Computed values

With HSE06-D3(BJ)//r2SCAN+rVV10 with a CCSD(T) cluster correction, we obtain for the reaction F* + H* → HF(g) (recombinative desorption) at neighbouring atoms of two dimers in one row (Ge-F and Ge-H) on Si(001)-(2×1) with all other surface sites capped by H (2.36 nm² simulation cell) (remark: r2SCAN+rVV10 missed its lab check on barriers; a state with two lone dangling bonds may have a lower, spin-polarized form) an activation energy of 2.10 eV and an activation energy of the reverse reaction starting from the adsorbed products of 0.28 eV.